When CaV(AsO4)2 [C2/m] is calculated with HSE06, the calculated band-gap energy is 3.2 eV. We ran r2SCAN+rVV10 on Sb2 Te5 [C2/m] and found that its conduction-band effective mass is 0.18 m_e. When intermetallic La2FeIr2 [Immm] is calculated with r²SCAN, the net magnetic moment μ is 0.0 μB/atom. When intermetallic TaRhIrAl [I-4m2] is calculated with r²SCAN (remark: metallic, and in good metals electrons carry most of the heat), the PBEsol Wiedemann-Franz electronic thermal conductivity κel at 300 K is 24 W/m·K, the K/μ is 2.57, the longitudinal elastic wave velocity (vl) is 5.27 km/s, the vt is 2.67 km/s, the mean sound speed is 2.99 km/s, the Debye temperature (ΘD) is 362 K and the κ_min is 0.98 W/m·K.